MgB2O4 in Cccm, No. 66
functional: HSE06 hybrid DFT
E_form: -2.47 eV/atom

Y4MnFeZn2C2 in I4/mmm, No. 139
functional: DFT (PBEsol)
remark: doubtful: the cell and its end members may not have kept one structure
energy of mixing ΔE_mix (reference states: Y2FeZnC and Y2MnZnC, both in space group P4/mmm): -3.699 meV atom⁻¹

InAl4Sb5 in I-4, No. 82
functional: DFT (PBEsol)
m_h* (harmonic average over directions): 0.147 mₑ
G_Hill: 26.99 GPa
VRH Young's modulus: 68.92 GPa
elastic stiffness c11: 82.01 GPa
elastic stiffness c12: 33.20 GPa

Th2N2Se in P-3m1, -2% uniaxial strain along [1-100]
functional: PBEsol+SOC
computed E_g^dir: 1.454 eV

SrTa2O6 in C2/m
functional: MACE-MPA-0+D3(BJ) (machine-learned potential)
E_form: -3.19 eV/atom

MoSi2-type Zr2Pd in I4/mmm, No. 139
functional: r2SCAN meta-GGA
density ρ: 7.990 g/cc
mean distance to the closest neighbouring atom: 2.901 angstrom
a: 3.338 angstrom
c-axis length: 10.78 angstrom
⟨d_NN⟩ (Zr site, 14-fold coordination): 3.175 angstrom
lab value: a = 3.299, c = 10.88 Å (C11b); Zr2Pd (amorphous): density 7.84 g/cm³ (melt-spun metallic glass, nominal composition)

Hf3ON in R3m, No. 160
functional: HSE06 hybrid DFT
computed band gap: 0.00 eV

In2Al2P3As in P3m1, No. 156
functional: r2SCAN meta-GGA
E_form: -0.50 eV/atom

Lu2PtPd in Fm-3m
functional: HSE06 hybrid DFT
density of states within about 0.2 eV of the Fermi energy: 0.416 states/eV per atom

RbKPdC2 in P3m1
functional: HSE06 hybrid DFT
volume per atom: 25.6 Å³ per atom

Mn2Pb in P6_3/mmc, No. 194
functional: HSE06 hybrid DFT
remark: doubtful
E_form: 0.18 eV/atom

HgZn4Se4Te in Imm2
functional: DFT (PBEsol)
remark: without LO-TO splitting
highest Γ-point phonon frequency: 225 cm^-1